Computed values

SnGe3Si8 (C2) by PET-OMAD-S (machine-learned potential) → bulk modulus 77 GPa
Ag2Co2AlGaO6 (Pmm2) by CHGNet 0.3.0 (machine-learned potential) (remark: not the ground state; doubtful: it relaxed to a cell whose proportions differ from the given one's by over 8%) → bulk modulus 69 GPa
MgSn5O6 (Pm) by MACE-MPA-0+D3(BJ) (machine-learned potential) → bulk modulus 49 GPa
CoNiPd2Ge2Si2 (Pm) by SevenNet-0 (machine-learned potential) → bulk modulus 134 GPa
ordered In0.5Ga0.5AlO3 (R3) by SevenNet-0 (machine-learned potential) → bulk modulus 160 GPa
HfTa2Ge2Si4 (C222) by GGA-PBEsol → bulk modulus 172 GPa
zinc-blende HgSe (F-43m) by r2SCAN+D3(BJ)-ATM → bulk modulus 52 GPa [experiment: bulk modulus 53.8 GPa]
Cs4HFI2 (Cmmm) by BLYP → bulk modulus 11 GPa